Calculated properties

[r2SCAN ΔSCF on r2SCAN+rVV10 geometries] bare Ru(0001), C atom (bonded to H, 2 C and Hf; C-C 1.43 to 1.46 Å, C-Hf 2.38 Å) of intact adsorbed Hf(MeCp)2Me(OMe), coverage 0.63 per nm² (remark: not checked against measurements; partly dissociated, with a bond stretched by over 18%; at best metastable, as a reacted form is lower): core-level C 1s binding-energy shift (relative to C bonded to H, 2 C and Hf in gaseous Hf(MeCp)2Me(OMe), a mean over 4 such atoms, after adding the adsorbate-free surface's work function) = -0.85 eV, initial-state part of the C 1s shift (relative to C bonded to H, 2 C and Hf in gaseous Hf(MeCp)2Me(OMe), a mean over 4 such atoms, after adding the adsorbate-free surface's work function) = 1.05 eV, final-state (screening) part of the C 1s shift (relative to C bonded to H, 2 C and Hf in gaseous Hf(MeCp)2Me(OMe), a mean over 4 such atoms, after adding the adsorbate-free surface's work function) = -1.90 eV
[PBEsol ΔSCF on r2SCAN+rVV10 geometries] Si(100)-(2×1), with one F on each dimer atom, C atom (bonded to 3 H and N; C-N 1.47 Å; one of 3 alike) of intact adsorbed HfCp(NMe2)3, coverage 0.85 per nm² (remark: not checked against measurements; partly dissociated, with a bond stretched by over 18%; at best metastable, as a reacted form is lower): C 1s binding energy shift vs. C bound to 3 H and N in HfCp(NMe2)3 vapor = 0.47 eV
[HSE06 ΔSCF on r2SCAN+rVV10 geometries] hydroxyl-terminated monoclinic HfO₂ (1̄11) (terminal OH: 2.3 nm⁻², bridging OH: 2.3 nm⁻², H₂O: 2.3 nm⁻²), C atom (bonded to O and Mo; one of 6 alike) of intact adsorbed Mo(CO)6, adsorption density 0.76 nm⁻² (remark: not checked against measurements; less sure, as electrons probably drifted into a level that the hole pulls down): core-level C 1s binding-energy shift relative to C bonded to O and Mo in gaseous hexacarbonylmolybdenum = -0.43 eV
[HSE06 ΔSCF on r2SCAN+rVV10 geometries] bare monoclinic ZrO2(001), C atom (in C5H7O2; bonded to O and 2 C; one of 2 alike) of reacted acetylacetone (enol) (split into C5H7O2 (on Zr) and H (on O)), coverage 0.93 per nm² (remark: not checked against measurements; the surface is metastable, as it has a lower form; other products may be lower; less sure, as electrons probably drifted into a level that the hole pulls down): C 1s XPS chemical shift vs. C bonded to O and 2 C in gaseous acetylacetone, C–O 1.25 Å, C–C 1.43–1.50 Å = 0.16 eV
[HSE06 ΔSCF on r2SCAN+rVV10 geometries] bare amorphous Al2O3, C atom (bonded to O and 2 C) of intact adsorbed acetylacetone (enol), coverage 0.90 per nm² (remark: not checked against measurements; one small patch, and a learned potential made the glass; at best metastable, as a reacted form is lower): C 1s XPS chemical shift with respect to the C atom of gaseous acetylacetone that is bonded to O and 2 C and lies 1.31, 1.38 and 1.49 Å from its non-hydrogen neighbours = -0.63 eV
[HSE06 ΔSCF on r2SCAN+rVV10 geometries] dried non-crystalline SiO₂ with strained, surface-exposed Si and free OH at an areal density of 1.4 nm⁻², C atom (in C6H16HfN2; bonded to 3 H and N; C-N 1.47 Å) of reacted Hf(NEtMe)4 (split into C6H16HfN2 (on O and Si) and 2 × C3H8N (on Si)), adsorption density 0.69 nm⁻² (remark: not checked against measurements; one small patch, and a learned potential made the glass; the surface is metastable, as it has a lower form; other products may be lower): carbon 1s core-electron binding-energy shift relative to C bonded to 3 H and N in gaseous Hf(NEtMe)4, averaged over 4 such atoms = -0.14 eV
[r2SCAN ΔSCF on r2SCAN+rVV10 geometries] bare Cu(111), C atom (bonded to 3 H and C; 2.8 Å above the adsorbate-free surface's top heavy atom) of intact adsorbed dicobalt hexacarbonyl tert-butylacetylene, coverage 0.67 per nm² (remark: not checked against measurements; partly dissociated, with a bond stretched by over 18%): core-level C 1s binding-energy shift (relative to C bonded to 3 H and C in gaseous CCTBA, after adding the adsorbate-free surface's work function) = -1.71 eV, initial-state part of the C 1s shift (relative to C bonded to 3 H and C in gaseous CCTBA, after adding the adsorbate-free surface's work function) = 0.51 eV, final-state (screening) part of the C 1s shift (relative to C bonded to 3 H and C in gaseous CCTBA, after adding the adsorbate-free surface's work function) = -2.22 eV
[PBEsol ΔSCF on r2SCAN+rVV10 geometries] clean (0001) surface of β-Si₃N₄, C atom (in C3H9Si; bonded to 3 H and Si; C-Si 1.87 Å) of the adsorbed product of the step SiMe3(NMe2) → SiMe3* + NMe2*, adsorption density 0.67 nm⁻² (remark: not checked against measurements; the surface is metastable, as it has a lower form; the product may have lower forms): ΔE_B(C 1s) relative to C bound to one Si and 3 H in gaseous (CH3)3SiN(CH3)2 = 0.08 eV
[r2SCAN ΔSCF] 4H-silicon carbide, C-site vacancy complexed with substitutional Sc on the Si site, 4H polytype, charge +1, on the C site with 4 Si at 1.88 to 1.90 Å and the Si site with 4 C at 1.88 to 1.89 Å, atom: C with 3 Si at 1.84 to 1.85 Å and 1 Sc at 2.17 Å, 2.2 Å from the defect (remark: such values missed their lab check): ΔE_B(C 1s) relative to the same site in the perfect lattice = -0.57 eV, C 1s core-level shift with respect to the site-averaged pristine bulk value = -0.55 eV, initial-state C 1s binding-energy shift with respect to the corresponding site in the pristine crystal = -0.48 eV, ΔE_B(C 1s) due to final-state effects (vs. the same site in the pristine host) = -0.09 eV
[PBEsol ΔSCF on r2SCAN+rVV10 geometries] bare Mo(110), C atom (bonded to 3 H and N; one of 4 alike) of intact adsorbed SiMe2(NMe2)2, coverage 0.89 per nm² (remark: not checked against measurements; at best metastable, as a reacted form is lower): C 1s CLS (reference: C bonded to 3 H and N in gaseous BDMADMS, adsorbate-free surface WF added) = -0.35 eV
[HSE06 ΔSCF] SiO₂ on (112̄0)-oriented SiC (4H polytype), C atom (bonded to 1 C at 1.56 Å and 3 Si at 1.92 to 1.95 Å; 1.7 Å from the defect's centre; 5.5 Å into the 4H-SiC from the interface) at a Si vacancy (charge +1; spin moment 1 μB; 6.8 Å into the 4H-SiC from the interface) in a stack (remark: atoms' shifts narrowly missed their lab check; one small model of the interface; the mean of any spin-split line; atoms move off their sites): C 1s core-level shift relative to the same atom in the defect-free structure = 1.11 eV
[r2SCAN ΔSCF on r2SCAN+rVV10 geometries] Ir(111) surface with a 1/4 ML (2×2) oxygen overlayer in fcc hollow sites, C atom (bonded to 2 H, N and C; one of 2 alike) of intact adsorbed HNEt2, adsorption density 0.98 nm⁻² (remark: not checked against measurements): core-level C 1s binding-energy shift (relative to C bonded to 2 H, N and C in gaseous HNEt2, after adding the adsorbate-free surface's work function) = -0.50 eV, initial-state part of the C 1s shift (relative to C bonded to 2 H, N and C in gaseous HNEt2, after adding the adsorbate-free surface's work function) = 1.70 eV, final-state (screening) part of the C 1s shift (relative to C bonded to 2 H, N and C in gaseous HNEt2, after adding the adsorbate-free surface's work function) = -2.20 eV
[r2SCAN ΔSCF on r2SCAN+rVV10 geometries] (010)-oriented β-Ga₂O₃ with a hydroxylated surface (terminal OH: 5.8 × 10¹⁴ cm⁻², bridging OH: 5.8 × 10¹⁴ cm⁻²), C atom (in C4H10AlO; bonded to 3 H and Al) of the adsorbed product of the step O-H* + AlMe2(OiPr) → O-AlMe(OiPr)* + CH4, adsorption density 0.73 nm⁻² (remark: not checked against measurements; the product may have lower forms): C 1s BE shift from the gas-phase DMAI value for C with bonds to 3 H and Al = -1.26 eV, initial-state part of the C 1s shift (relative to C bonded to 3 H and Al in gaseous AlMe2(OiPr)) = -0.27 eV, C 1s CLS, final-state part, vs. C bonded to 3 H and Al in AlMe2(OiPr)(g) = -0.99 eV